DFT results

| formula | space group | theory | remark | enthalpy of formation [eV/atom] |
|---|---|---|---|---|
| C1 Hf2 N1 | P2/m | TPSS | doubtful: it includes the strain energy of another functional's geometry | -1.55 |
| As1 Cu1 Na1 | P63/mmc | PET-MAD-S 1.6 (machine-learned potential) | - | -0.31 |